Simulation summary

When the (110) facet of Heusler YCu<sub>2</sub>In (4.6 Å slab) is calculated with PBEsol, the surface energy σ is 1.33 J/m^2.